DFT results

- Y3PtZn3Si2 (space group #189), (10-10)-oriented surface, film thickness 5.9 Å: LDA work function 3.37 eV
- Fe7Ni2, (0001) film, ~7 Å thick ({111} of the parent cubic lattice), outermost Fe replaced by Mn: PBEsol work function 3.77 eV
- Ti6Ni7 (space group R-3m), (10-11) surface, 12.1 Å film: PBEsol work function 4.07 eV
- ScNbP (space group #62), (0 1 0)-oriented surface, film thickness 10.6 Å: PBEsol work function 3.68 eV
- TiVN (space group P4/nmm), (100) surface, 7.5 Å film: BEEF-vdW work function 3.66 eV
- LaRu2Sb2, (101) film, around 8 Å in thickness, indices relative to the ordered structure's axes, outermost Sb exchanged for Bi: HSE06 work function 4.32 eV
- NiCu (space group #12), (0 0 1)-oriented surface, film thickness 12.7 Å: PBEsol work function 4.67 eV
- Sr2O5I (space group C2), (001) surface, 11.3 Å film: BEEF-vdW work function 3.95 eV